a-HfO2 (6.7 OH/nm²), Si atom (bonded to 2 Cl, and to O of the surface) of intact adsorbed SiCl2, coverage 0.84 per nm² by PBEsol ΔSCF on r2SCAN+rVV10 geometries (remark: not checked against measurements; one small patch, and a learned potential made the glass; a bond of the surface opens) => XPS chemical shift of Si 2p3/2 vs. Si bonded to 2 Cl in SiCl2(g) -3.93 eV
(101) surface of α-cristobalite SiO2 with a single-silanol density of 4.9 nm⁻², Si atom (in C8H23OSb2Si2; bonded to 3 C and Sb; one of 2 alike) of the adsorbed product of the step O-Sb(OEt)2* + Sb(SiMe3)3 → O-Sb(OEt)(Sb(SiMe3)2)* + SiMe3(OEt) (earlier: Sb(OEt)3 binds at O-H and loses OEt as EtOH), coverage 0.61 per nm² by HSE06 ΔSCF on r2SCAN+rVV10 geometries (remark: not checked against measurements; the product may have lower forms; less sure, as electrons probably drifted into a level that the hole pulls down) => core-level Si 2p3/2 binding-energy shift (relative to Si bonded to 3 C and Sb in gaseous Sb(SiMe3)3) 0.37 eV
Ru(0001) with 1 ML of H in fcc sites, Si atom (in a molecule with no bond to the surface; bonded to 2 N and 2 C) of intact adsorbed SiMe2(NMe2)2, coverage 0.99 per nm² by r2SCAN ΔSCF on r2SCAN+rVV10 geometries (remark: not checked against measurements; at best metastable, as a reacted form is lower; the hole is probably overscreened in this small cell) => core-level Si 2p3/2 binding-energy shift (relative to Si bonded to 2 N and 2 C in gaseous SiMe2(NMe2)2, after adding the adsorbate-free surface's work function) -0.25 eV, final-state (screening) part of the Si 2p3/2 shift (relative to Si bonded to 2 N and 2 C in gaseous SiMe2(NMe2)2, after adding the adsorbate-free surface's work function) -1.40 eV
Ta(110) (clean surface), Si atom (in ClSi; bonded to Cl, and to 4 Ta of the surface) of reacted SiCl4 (split into ClSi (on Ta) and 3 × Cl (on Ta)), coverage 0.81 per nm² by RPBE ΔSCF on r2SCAN+rVV10 geometries (remark: not checked against measurements; other products may be lower) => shift in Si 2p3/2 core ionisation energy (binding energy plus adsorbate-free surface work function) relative to silicon attached to 4 Cl in SiCl4 gas -6.25 eV